DFT-r2SCAN run on MgAuSb (#216) finished: modulus of rigidity (G) = 28 GPa, elastic modulus = 76 GPa
DFT-r2SCAN run on CaY2O2 (I4/mmm) finished: magnetic moment = 0.00 μB/atom